crystal	space group	functional	remark	lowest energy among non-FM spin configurations, referenced to FM [meV per magnetic atom]
MnNiSe₂	Pmma, orthorhombic	r²SCAN+rVV10	-	-97
CoF3	P42/mnm	r²SCAN+U	-	-83
FeNiRb₂Cl₆	P4/mmm, tetragonal	r²SCAN+U+rVV10	-	-99.8
Al₆Ga₇U₄	Im-3m, cubic	GGA-PBE	-	-113
Ca2Cr5O10	P-1	r²SCAN+U	-	-7
BiMn₃Na₃P₂	C2/m, monoclinic	r²SCAN+rVV10	-	-456.8
IrNiCo₂Fe₄	P4/mmm, tetragonal	r²SCAN	-	181
FeRbTe₂	Cccm, orthorhombic	r²SCAN+rVV10	-	-356
Fe₂OCl₄	C2/m, monoclinic	r²SCAN	-	-300
AlGaGd	P-6m2, hexagonal	r²SCAN	-	-13
NiHgCs₂Cl₆	Fm-3m, cubic	r²SCAN+rVV10	-	-62
Pb4CuO5	C2/m	r²SCAN	-	-10.1
PtMnO₄	I4₁md, tetragonal	r²SCAN+U	-	-18
Fe₂MnCoO₆	R3, rhombohedral	r²SCAN+U	-	-131.3
Mn₃KO₆	Cmcm, orthorhombic	r²SCAN	-	-39.3
NiCa₄O₅	R-3m, rhombohedral	r²SCAN+U	-	-1
NaBiMgIrO6	R3	r²SCAN	-	-99
LiV2F6	P42/mnm	r²SCAN	-	14
Cr₃TeBr₄Cl₃	P3m1, trigonal	r²SCAN+rVV10	-	-2
CrAsO₄	I4₁md, tetragonal	r²SCAN+U	-	-12.4
FeRuO3F2	P-1	r²SCAN	-	3
FeMn₂Cl₆	P4₂/mnm, tetragonal	r²SCAN+U+rVV10	-	-36
Co2AsO6	Pnn2	r²SCAN+U	-	1
Mn₂NiRb₂O₆	C2/m, monoclinic	r²SCAN	the magnetic order is undecided	-37